[HISS] orthorhombic Mo6VW5 (Immm, orthorhombic), (001) facet, film thickness 13.3 Å: work function Φ = 4.83 eV
[WC] tetragonal Al3GaPt4Sr2 (P-4m2, tetragonal), neutral Pt vacancy (V(Pt)) (site 2 of 3), supercell size: 30 atoms: density of states within about 0.4 eV of the Fermi energy = 0.469 states/eV per atom
[GGA-PBEsol] hexagonal HLuTe (P-6m2, hexagonal): second-order elastic constant C13 = 43.71 GPa, second-order elastic constant C33 = 161.7 GPa, second-order elastic constant C44 = 74.73 GPa, νH = 0.189, longitudinal wave speed cL in a polycrystal = 4.136 km/s, aggregate shear-wave velocity VS = 2.562 km/s
[DFT-LDA] monoclinic In4N3P (Pm, monoclinic), substitutional As on the N site (As(N)) (site 2 of 3), site fraction 1/12 (remark: doubtful: it includes the strain energy of another functional's geometry): energy of substitution = 1.04 eV